First-principles data

DFT (r2SCAN) predicts that orthorhombic NbRuB in Pmma has a ħω of the lowest plasmon of 23.54 eV and a spectral width of the indefinite-permittivity range of 0.00 eV.
DFT (r2SCAN) gives NiPdP in P-62m a ħω of the lowest plasmon of 18.81 eV and a spectral width of the indefinite-permittivity range of 0.00 eV.
DFT (r2SCAN) gives cubic Fe3Al in Fm-3m a ħω of the lowest plasmon of 16.98 eV.
DFT (r2SCAN) predicts that Ca2Pt4P3 in I-4m2 has a ħω of the lowest plasmon of 15.73 eV and a spectral width of the indefinite-permittivity range of 0.00 eV.
DFT (r2SCAN) predicts that hexagonal LiAuSn in P63/mmc has a ħω of the lowest plasmon of 9.63 eV.
DFT (r2SCAN) predicts that xifengite (Fe5Si3) has a ħω of the lowest plasmon of 20.21 eV.
DFT (r2SCAN) predicts that cubic FeCoIrGa in F-43m has a ħω of the lowest plasmon of 15.39 eV.
DFT (r2SCAN) gives monoclinic Pd3Pt4Zn in C2/m a ħω of the lowest plasmon of 23.73 eV.
DFT (r2SCAN) gives hexagonal Y3PdPt2In3 in P-62m a ħω of the lowest plasmon of 12.65 eV and a spectral width of the indefinite-permittivity range of 0.00 eV.
DFT (r2SCAN) predicts that L11 PtCu has a ħω of the lowest plasmon of 23.90 eV.
DFT (r2SCAN) gives tetragonal MgZr4Cu in P4/mmm a ħω of the lowest plasmon of 13.56 eV.
DFT (r2SCAN) predicts that Ca2Pd3AuSi4 in P-4m2 has a ħω of the lowest plasmon of 14.32 eV and a spectral width of the indefinite-permittivity range of 0.00 eV.